DFT results

We ran r²SCAN+rVV10 on neutral Vac_Ni in orthorhombic Ir1 Mn1 Ni1 V1 (Pmmm) (32-site supercell, all Δμ = 0 relative to the elemental phases) (remark: doubtful) and found that its formation enthalpy is 2.37 eV.
We ran PBEsol+DMFT on tetragonal Al1 Cr1 Mn2 (P4/mmm) and found that its largest screened d-shell local moment in the paramagnetic phase is 0.539 Bohr magnetons, its largest instantaneous d-electron local moment is 2.025 Bohr magnetons and its QP mass enhancement is 1.602.
We ran r2SCAN meta-GGA on Zn_Al in rhombohedral Al1 Cu2 Ga1 Sc4 (R3̄m) (site fraction 1/4) and found that its electronic density of states near the Fermi level (within about 0.4 eV) is 0.654 states/eV per atom.
When a (110)-oriented cubic Al1 Mo1 Ti1 W1 surface (F4̄3m) (4.4 Å thick film) is calculated with SOGGA (remark: doubtful: it includes the strain energy of another functional's geometry), the γ_surf is 2.47 J m-2.